IrSbSe4 [C2/m, #12], at 300 K; r2SCAN+rVV10; κ-weighted median phonon group velocity for transport along the least conductive direction 0.76 km/s; median relaxation time of heat-carrying phonons along the lowest-κ direction 74 ps